Calculated properties

O-substituted β-Si3N4(10-10) (initially bare, 2 N → 3 O per site, 2.3 sites/nm²), reaction 2 N(surface) + 3 H2O(g) → 3 O(surface) + 2 NH3(g), cell area 1.32 nm²
functional: rev-vdW-DF2//r2SCAN+rVV10
remark: not checked against measurements; a rebuilt layer, which a real surface needn't reach
mean energy change of the reaction on going from zero to this coverage: -6.78 eV
avg. reaction energy, initial coverage 1.5 nm⁻², final coverage as stated: -6.43 eV

silicon (100)-(2×1) with a single chlorine on each dimer atom, after 3.4 Cl per nm² are replaced by fluorine, reaction Cl(surface) + 1/2 F2(g) → F(surface) + 1/2 Cl2(g), cell area 1.18 nm²
functional: r2SCAN+rVV10
remark: this method missed its lab check on metals
mean energy change of the reaction on going from zero to this coverage: -2.03 eV

H-covered Ru(0001) at a coverage of 5.3 H atoms/nm², starting from the clean surface, reaction H(g) → H(surface), cell area 0.76 nm²
functional: r2SCAN+rVV10
remark: this method missed its lab check
mean energy change of the reaction on going from zero to this coverage: -3.04 eV

initially clean monoclinic HfO2(-111) with 10.7 HBr per nm² adsorbed, reaction HBr(g) → HBr(surface, split or whole), cell area 1.31 nm²
functional: r2SCAN+rVV10
remark: not checked against measurements; a rebuilt layer, which a real surface needn't reach
mean energy change of the reaction on going from zero to this coverage: -1.04 eV
avg. reaction energy, initial coverage 6.9 nm⁻², final coverage as stated: -0.25 eV

H-covered Cu(111) at a coverage of 27.3 H atoms/nm², starting from the clean surface, reaction H(g) → H(surface), cell area 0.66 nm²
functional: r2SCAN+rVV10
remark: this method missed its lab check; a rebuilt layer, which a real surface needn't reach
mean energy change of the reaction on going from zero to this coverage: -2.37 eV

initially bare bixbyite In2O3(111), after adsorbing 0.6 HCl per nm², reaction HCl(g) → HCl(surface, split or whole), 1.78 nm² cell
functional: RPA@PBEsol//r2SCAN+rVV10
remark: not checked against measurements
mean energy change of the reaction on going from zero to this coverage: -2.48 eV

initially bare Al(100), after adsorbing 3.1 O per nm², reaction H2O(g) → O(surface) + H2(g), 1.27 nm² cell
functional: r2SCAN+rVV10
remark: this method missed its lab check; a rebuilt layer, which a real surface needn't reach
mean energy change of the reaction on going from zero to this coverage: -2.18 eV

initially bare AlN(10-10), after adsorbing 9.7 HCl per nm², reaction HCl(g) → HCl(surface, split or whole), 0.93 nm² cell
functional: r2SCAN+rVV10
remark: not checked against measurements; a rebuilt layer, which a real surface needn't reach
mean energy change of the reaction on going from zero to this coverage: -2.34 eV
avg. reaction energy, initial coverage 6.5 nm⁻², final coverage as stated: -0.50 eV

Si0.5Ge0.5(100)-(2×1), one H per dimer atom, with 1.6 HF nm⁻² adsorbed, reaction HF(g) → HF(surface, split or whole), cell area 1.23 nm²
functional: rev-vdW-DF2//r2SCAN+rVV10
remark: r2SCAN+rVV10 missed its lab check on metals; a rebuilt layer, which a real surface needn't reach; one random arrangement of the alloy
mean energy change of the reaction on going from zero to this coverage: -1.20 eV
avg. reaction energy, initial coverage 0.8 nm⁻², final coverage as stated: -1.33 eV

clean InP(110) surface after uptake of 8.2 H atoms/nm², reaction 1/2 H2(g) → H(surface), cell area 1.47 nm²
functional: RPBE//r2SCAN+rVV10
remark: r2SCAN+rVV10 missed its lab check on metals
mean energy change of the reaction on going from zero to this coverage: -0.09 eV
avg. reaction energy, initial coverage 5.4 nm⁻², final coverage as stated: -0.09 eV

hydroxylated α-Al2O3(0001) at 15.3 bridging OH per 100 Å² after adsorbing 5.8 HCl per 100 Å², reaction HCl(g) → HCl(surface, split or whole), cell area 1.37 nm²
functional: (RPA+rSE)@PBEsol//r2SCAN+rVV10
remark: not checked against measurements
mean energy change of the reaction on going from zero to this coverage: -0.54 eV

reorganized amorphous SiO2 surface with F after removal of 0.7 O/nm² and addition of 2 F in place of each, reaction O(surface) + F2(g) → 2 F(surface) + 1/2 O2(g), cell area 1.45 nm²
functional: rev-vdW-DF2//r2SCAN+rVV10
remark: not checked against measurements; one patch of a glass that a learned potential made
mean energy change of the reaction on going from zero to this coverage: -4.24 eV

N-covered Mo(100) at a coverage of 10.1 N atoms/nm², starting from the clean surface, reaction NH3(g) → N(surface) + 3/2 H2(g), cell area 0.79 nm²
functional: rev-vdW-DF2//r2SCAN+rVV10
remark: r2SCAN+rVV10 missed its lab check; a rebuilt layer, which a real surface needn't reach; r2SCAN+rVV10's magnetism here may be an artefact
mean energy change of the reaction on going from zero to this coverage: -1.20 eV

initially bare Pt(111), after adsorbing 22.5 H per nm², reaction 1/2 H2(g) → H(surface), 0.80 nm² cell
functional: r2SCAN+rVV10
remark: this method missed its lab check; a rebuilt layer, which a real surface needn't reach; r2SCAN+rVV10's magnetism here may be an artefact
mean energy change of the reaction on going from zero to this coverage: -0.38 eV
avg. reaction energy, initial coverage 15.0 nm⁻², final coverage as stated: -0.18 eV

initially clean anatase TiO2(101) after adsorption of 3.4 HF/nm², reaction HF(g) → HF(surface, split or whole), cell area 1.16 nm²
functional: r2SCAN+rVV10
remark: not checked against measurements; a rebuilt layer, which a real surface needn't reach
mean energy change of the reaction on going from zero to this coverage: -1.37 eV
avg. reaction energy, initial coverage 2.6 nm⁻², final coverage as stated: -1.40 eV